Calculated properties

TaPt intermetallic [Pmma] | hybrid DFT (HSE06) | calculated Eg: 0.0 eV; vs lab value: TaPt (phase not stated): band gap 0 eV (a metal, no gap)
ordered YSb0.75As0.25 [Pm-3m] | vdW-DF-C09 | calculated Eg: 0.0 eV
TaSnSSe3 [P3m1] | r²SCAN+D3(BJ) | E_f: -0.7 eV atom⁻¹
Li2ZnSnTe4 (lithium zinc tin telluride) [I-42m] | DFT (r2SCAN) (remark: without LO-TO splitting) | top zone-centre optical mode: 327 cm-1
ordered Sn0.5Ge0.25Si0.25 [I2_12_12_1] | hybrid DFT (HSE06) (remark: doubtful: the gap is so narrow that the bands may be inverted) | average electron effective mass: 0.02 m_e
Sc2GaP [R-3m] | hybrid DFT (HSE06) (remark: without LO-TO splitting) | top zone-centre optical mode: 344 cm-1
InGa4P2Bi3 [I-4m2] | DFT (PBEsol) | lowest Γ-point phonon frequency excluding acoustic modes (imaginary reported as negative): 11.30 cm-1
Fr2Cs3HBr4 [Cm] | r²SCAN+D4 | mean clamped-ion dielectric constant: 2.570 | directionally averaged long-wavelength refractive index: 1.603
AuIrS2 [R-3m] | r²SCAN0 | calculated smallest valence-to-conduction band gap at the same k-point: 3.568 eV
Sc3Pd2Zn3 intermetallic [P-62m] | DFT (r2SCAN) | density: 6.278 g/cm³ | ⟨dNN⟩: 2.721 Å
VMoF6 (vanadium molybdenum fluoride) [R-3] | DFT (PBEsol) | volume: 13 Å³/atom
Ta5W4 intermetallic [P-3m1] | DFT (PBEsol) | lowest Γ-point phonon frequency excluding acoustic modes (imaginary reported as negative): 99.44 cm-1 | ab-plane electron-phonon resistivity at 300 K: 8.085 micro-ohm cm | phonon-limited electrical resistivity ρc at 300 K: 9.909 micro-ohm cm | electron-phonon interaction constant lambda: 0.415 | 300 K electron mean free path: 9.480 nm
AuAs [I4/mmm] | HSEsol | calculated Eg: 0.0 eV
AlB2-type HfB2 [P6/mmm] | TPSS | N(E) within ~0.4 eV of EF: 0.094 states/eV per atom
Bi3Sb2S [P-3m1] | hybrid DFT (HSE06) (remark: doubtful: it includes the strain energy of another functional's geometry) | E_f: 0.0 eV atom⁻¹
AgLaOSe [P4/nmm], ε_[001] = -1%, uniaxial | DFT (PBEsol) (remark: without LO-TO splitting) | top zone-centre optical mode: 425 cm-1